Calculated properties

| formula | symmetry | system | functional | largest ratio of power factor to scattering time at room temperature [×10¹⁰ W/(m K² s)] | largest ratio of power factor to scattering time at 600 K [×10¹⁰ W/(m K² s)] | largest ratio of power factor to scattering time at 900 K [×10¹⁰ W/(m K² s)] |
|---|---|---|---|---|---|---|
| ilmenite TiCdO<sub>3</sub> | R-3 | holes in the valence band | r²SCAN + spin-orbit coupling | 48 | 61 | 61 |